Formula & Symmetry & Case & measured & Functional & Remark & Result \\
\hline
tetragonal C$_2$Y & I4/mmm, tetragonal & (001) slab, 6.1 Å slab & - & GGA-PBEsol & - & density of states within about 0.2 eV of the Fermi energy 0.282 states/eV per atom \\
tetragonal Au-Ag-Zn compound Au$_5$Ag$_4$Zn$_4$ & I4/m, tetragonal & (110) slab, 14.2 Å slab & - & PET-OMat-S (machine-learned potential) & - & surface energy per unit area 0.86 J/m^2 \\
Hf2TiMoN2 & Amm2 & (010) surface, 3.7 Å film & - & TM & - & density of states within about 0.2 eV of the Fermi energy 1.029 states/eV per atom \\
rhombohedral NOZr$_6$ & R-3, rhombohedral & neutral zirconium-site vacancy, 32-atom supercell & - & HSEsol & - & density of states within about 0.4 eV of the Fermi energy 0.527 states/eV per atom \\
hexagonal Fe-In compound Fe$_3$In & P6$_3$/mmc, hexagonal & - & - & GGA-PBEsol & - & cell volume per atom 13.3 Å³/atom \\
tetragonal Ir-Ni-Sn compound IrNiSn$_4$ & P4/mmm, tetragonal & (101) slab, 3.6 Å slab & - & GGA-PBEsol & - & surface energy per unit area 0.87 J/m^2 \\
rhombohedral La-Ni-Cu-Ga compound LaNiCuGa & R3m, rhombohedral & substitutional platinum impurity at the nickel site, 1 of 8 replaced & - & GGA-PBEsol & - & density of states within about 0.4 eV of the Fermi energy 0.697 states/eV per atom \\
Sc2ZrPd & P4/mmm & (110) surface, 9.3 Å film & - & GGA-PBEsol & - & surface energy per unit area 1.36 J/m^2 \\
La2AsSe & R-3m & neutral As vacancy, 28-atom cell & - & r²SCAN & - & mean outward NN displacement Δr around the defect 0.059 Å; largest atomic shift in the host crystal 0.059 Å \\
tetragonal Fe-Zn compound FeZn$_2$ & I4/mmm, tetragonal & (110) slab, 7.3 Å slab & - & DFT-LDA & doubtful & spin polarization near the Fermi level -35.75 % \\
tetragonal iron aluminum silicide Fe$_2$AlSi & P4/mmm, tetragonal & substitutional manganese impurity at the iron site, 1 of 16 replaced & - & GGA-PBEsol & - & substitutional energy 0.29 eV \\
BaIrNiCu & R3m & Ag substituting for Ir, 1 in 8 & - & MS-PBEl & - & density of states within about 0.4 eV of the Fermi energy 0.765 states/eV per atom \\
tetragonal hafnium titanium silicide HfTiSi & P4/nmm, tetragonal & (001) slab, 14.5 Å slab & - & PBEsol+DMFT & - & highest long-lived on-site d-electron moment in the paramagnetic (PM) phase 0.160 Bohr magnetons; maximum equal-time d-shell moment 1.637 Bohr magnetons; m*/m$_{band}$ 1.107 \\
SiCl2 & Pnma & Bi substituting for Si, 1 in 8 & - & rVV10 & doubtful & total magnetization of the cell 0.189 Bohr magnetons; largest atomic spin magnetic moment 0.012 Bohr magnetons \\
Ag2CuSnSe4 & I-42m & neutral Ag-on-Sn antisite, 32-atom cell & - & r²SCAN+SOC & - & density of states within about 0.4 eV of the Fermi energy 0.564 states/eV per atom \\
monoclinic LiNaSe$_{2}$Zn(110) surface & C2/m, no. 12 & 3.8 Å thick film & - & GGA-PBEsol & - & calculated E$_g$^dir 2.698 eV \\
Ca3Mg2Ga4 & C2/m & neutral H interstitial, 27-atom cell & - & HISS & - & density of states within about 0.4 eV of the Fermi energy 0.317 states/eV per atom \\
beta-Ge$_2$Mo & - & substitutional lead impurity at the molybdenum site, dopant: Pb, 20% & - & r²SCAN & - & density of states within about 0.4 eV of the Fermi energy 0.412 states/eV per atom \\
tetragonal ordered W$_{0.75}$Mo$_{0.25}$Si$_2$ & P4/mmm, tetragonal & neutral tungsten-site vacancy (site 1 of 2), 48-atom cell, chemical potentials of the pure elements & - & BEEF-vdW & doubtful: it includes the strain energy of another functional's geometry & E$_{form}$ 3.60 eV \\
Al3BP3As & Pmm2 & - & - & GGA-PBEsol & - & lowest optical-branch frequency at the BZ center (negative for an imaginary mode) 57.75 1/cm \\
monoclinic Ge$_2$S$_8$SiSn & P2, monoclinic & - & - & r²SCAN & - & cell volume per atom 24.9 Å³/atom \\
monoclinic ordered Hg$_{0.25}$Zn$_{0.75}$Te & Pm, monoclinic & neutral tellurium-site vacancy (site 3 of 4), 32-atom cell, chemical potentials of the pure elements & - & GAM & doubtful: it includes the strain energy of another functional's geometry & E$_{form}$ 0.76 eV \\
Sr2CuO2ClBr & I4mm & (100) surface, 3.9 Å film & - & HSE & - & density of states within about 0.2 eV of the Fermi energy 0.125 states/eV per atom \\
tetragonal Fe-Co-Al compound Fe$_2$CoAl$_4$ & I4/mmm, tetragonal & substitutional nickel impurity at the aluminum site, 1 of 16 replaced & - & GGA-PBEsol & doubtful: the average over energy may be far from the value at the Fermi level itself, and can even change the other way & density of states within about 0.4 eV of the Fermi energy 0.935 states/eV per atom \\
hexagonal silver fluoride AgF & P6$_3$/mmc, hexagonal & neutral silver-site vacancy, 36-atom supercell & undoped AgF (phase not stated): band gap = 2.8 eV (single crystal, indirect) & AK13 & - & calculated largest eigenvalue gap in the neighborhood of the Fermi level 1.435 eV; calculated gap between the highest occupied and lowest unoccupied levels 0.000 eV \\
tetragonal Sc-Ag-In compound Sc$_5$Ag$_4$In & P4/mmm, tetragonal & (110) slab, 7.2 Å slab & - & HSE & - & work function Φ 3.63 eV \\
trigonal lanthanum lead iodide La$_2$PbI$_2$ & P-3m1, trigonal & - & - & HSE06+D3(BJ) & - & calculated band gap 0.48 eV \\
InCrO3 & R-3 & (0001) surface, 9.4 Å film & - & PBEsol+DMFT & - & calculated band gap 2.29 eV \\
monoclinic La-Ni-Cu compound LaNi$_6$Cu$_6$ & C2/m, monoclinic & - & - & AM05 & - & density of states within about 0.4 eV of the Fermi energy 0.868 states/eV per atom \\
orthorhombic titanium vanadium silicide Ti$_2$VSi$_3$ & Amm2, orthorhombic & - & - & HSE & - & density of states within about 0.4 eV of the Fermi energy 0.397 states/eV per atom \\
cubic chromium carbide Cr$_{23}$C$_6$ & Fm-3m, cubic & - & - & r²SCAN & - & density of states within about 0.4 eV of the Fermi energy 0.783 states/eV per atom \\
orthorhombic Ga & Cmcm, orthorhombic & (110) slab, 10.5 Å slab & - & GGA-PBEsol & - & density of states within about 0.4 eV of the Fermi energy 0.403 states/eV per atom \\